crystal & symmetry & case & functional & remark & Em along [010] [eV] & upper bound on the barrier to 3D long-range migration, Em [eV] & highest saddle-point energy for solute jumps, relative to the most stable solute–vacancy pair [eV] \\
\hline
NiSi & Pnma & Cu migration by the vacancy mechanism, on Si's site, paired with a vacancy of Si, axes b < a < c & optB86b-vdW on r2SCAN geometries & not checked against measurements; activation energies built on it missed their lab check & 1.10 & 1.51 & 0.58 \\